Calculated properties

Task: estimate the the study of a defect in DD-RSH-CAM (on r2SCAN+rVV10's structures) result for H_i in Rb3BS3 [P2_1/c].
Answer: defect acceptor ionization energy E_A − E_V from DD-RSH-CAM 2.52 eV, deepest defect level from the nearest band edge (DD-RSH-CAM) 2.52 eV and DD-RSH-CAM donor level of H_i below the conduction band minimum 2.64 eV

Q: What does DD-RSH-CAM give for H_i in CaIn2O4 (calcium indate) [Fd-3m]?
A: The defect acceptor ionization energy E_A − E_V from DD-RSH-CAM is 4.94 eV.

Task: estimate the the study of a defect in DD-RSH-CAM (on r2SCAN's structures) result for V_Br in K2SrBr3Cl [Pmc2_1].
Answer: defect acceptor ionization energy E_A − E_V from DD-RSH-CAM 6.88 eV, deepest defect level from the nearest band edge (DD-RSH-CAM) 1.67 eV and anion-vacancy donor transition level below E_C calculated with DD-RSH-CAM 1.67 eV